Calculated properties

At the PBEsol+SOC level, TbAl2Ge2 [P-3m1] shows a DOS near EF (about ±0.2 eV) of 1.671 states/eV per atom, a largest on-site spin moment of 5.580 μB and a largest single-atom μ_orb (magnitude) of 1.809 μB. According to r2SCAN, the (110) bcc Fe surface (thickness t = 9.9 Å) has a DOS near EF (about ±0.2 eV) of 0.960 states/eV per atom, a spin polarization ratio near the Fermi energy of -72.04 %, a largest on-site spin moment of 2.950 μB and a local orbital moment on the most magnetic species of 0.040 μB. According to HSE06, a film, in (101̄0) orientation, of GeNi₂Y (about 10 Å thick, orientation given in the ordered crystal's axes, with platinum in place of the outermost nickel) has a DOS near EF (about ±0.2 eV) of 0.427 states/eV per atom. At the HSE06 level, the (110) NiY₂Zn surface [P4/mmm] (thickness t = 7.2 Å) shows a DOS near EF (about ±0.2 eV) of 0.571 states/eV per atom. At the r2SCAN+rVV10+SOC level, AlZnZr₂ [Amm2] shows a DOS near EF (about ±0.2 eV) of 0.952 states/eV per atom and an average Fermi velocity of 3.364 10⁵ m/s. At the r2SCAN level, the (112̄0) MoN₃Ta₂ surface [P6̄m2] (thickness t = 4.4 Å) shows a DOS near EF (about ±0.2 eV) of 0.740 states/eV per atom. According to optB88-vdW, the (001) C₂Nb₂V surface [C2/m] (thickness t = 5.5 Å) has a DOS near EF (about ±0.2 eV) of 0.749 states/eV per atom. At the PBEsol level, the (001) GaMgSc surface [Pnma] (thickness t = 8.3 Å) shows a DOS near EF (about ±0.2 eV) of 1.029 states/eV per atom.